DFT results

Task: estimate the PET-OMAD-S (machine-learned potential) result for Ag (Fm-3m).
Answer: Hill shear modulus 40.62 GPa, Young's modulus E in the Hill approximation 108.8 GPa, elastic tensor component C11 148.2 GPa, elastic tensor component C12 94.59 GPa, elastic tensor component C44 53.70 GPa and νH 0.339
In the lab, it shows a shear modulus of 27 GPa (approximate), a Young's modulus of 80 GPa (fcc), a C11 of 124 GPa (fcc, 298 K), a C12 of 93.4 GPa (A1, single crystal, 298 K, adiabatic), a C44 of 43.7 GPa (single crystal) and a Poisson's ratio of 0.364 (fcc, 293 K, annealed).

Task: estimate the GGA-PBEsol result for tetragonal BaNbSb₂ (I4/mmm).
Answer: bulk modulus B0 59 GPa